DFT results

At the r²SCAN with HSE06's shift level, IGTO glass (Sn:Ga:In = 48:35:17) (remark: a learned potential made the glass) shows an index of refraction at 633 nm of 2.019.
According to r²SCAN with HSE06's shift, tin hafnium indium gallium oxide glass (Sn₀.₅₃Hf₀.₂₃In₀.₁₇Ga₀.₀₇O₁.₈₈) (remark: a learned potential made the glass) has an index of refraction at 633 nm of 2.061.